Calculated properties

When a film with its surfaces parallel to the (100) planes of CrB (chromium monoboride) (with a thickness of about 9 Å) is calculated with TM, the work function is 4.63 eV.
We ran SOGGA on a film with its surfaces parallel to the (110) planes of Ir$_{8}$V (≈11-Å-thick layer, film plane {100} in the underlying cubic frame, outermost Ir exchanged for Rh) and found that its work function is 4.88 eV.
When a freestanding sheet of rhombohedral GeSbTe$_{3}$ [R3m, no. 160] (2 ML) is calculated with LDA (remark: doubtful), the work function is 4.97 eV.
When Sb substituting for Te (next to 1 Ga and 2 In) in a sheet of In2Ga4Te3S3 (16.7% Sb) is calculated with r²SCAN+D3(BJ) (remark: doubtful), the work function is 5.61 eV.
When the (100) surface of SrPd2Au4 [I4/mmm] (7.0 Å film) is calculated with r²SCAN+SOC, the work function is 4.53 eV.
When trigonal InBaTeO$_{6}$(11$\bar{2}$0) [P312, no. 149] (10.9 Å slab) is calculated with LDA, the work function is 7.38 eV.
When hexagonal Mo$_{2}$TaC(11$\bar{2}$0) [P6$_{3}$/mmc, no. 194] (4.5 Å slab) is calculated with GGA-PBEsol, the work function is 4.00 eV.
When a neutral Hf vacancy defect in a sheet of VHfS$_{2}$Se$_{2}$ (supercell size: 36 atoms) is calculated with LDA (remark: doubtful), the work function is 5.83 eV.
When the (101) surface of Ca4SnP [P4/mmm] (16.4 Å film) is calculated with r²SCAN+SOC, the work function is 1.96 eV.
We ran r²SCAN on tetragonal GaMn$_{2}$Cr(110) [P4/mmm, no. 123] (6.0 Å slab) (remark: doubtful) and found that its work function is 4.29 eV.
When a freestanding sheet of monoclinic TaZr$_{2}$Se$_{5}$Te [Cm, no. 8] (2 ML) is calculated with r²SCAN+D3(BJ)-ATM (remark: doubtful), the work function is 5.04 eV.
We ran r²SCAN on cubic HgPd(001) [P2$_{1}$3, no. 198] (10.4 Å slab) and found that its work function is 4.59 eV.